Simulation summary

InGaZnO4 in a low-density amorphous state at 5.24 g/cm³, O atom (bonded to 1 In and 2 Ga; 2.91 Å from the defect) at an O vacancy holding one H (charge +1; as H on metal; the missing O was bonded to 1 In, 1 Ga and 1 Zn; nearest metals Zn at 1.8 Å, In at 2.0 Å, Ga at 2.8 Å, Zn at 3.0 Å and Zn at 3.3 Å) by r2SCAN (remark: not checked against measurements; a learned potential made the glass; the structure isn't a minimum in HSE06; without the cell's charged background, about 0.2 eV higher per unit of positive charge; with the core hole its sign may differ) → O 1s binding energy shift in the initial-state approximation, relative to the O mean in the pristine film 0.48 eV, change in the atom's initial-state O 1s binding energy on introducing the defect -0.19 eV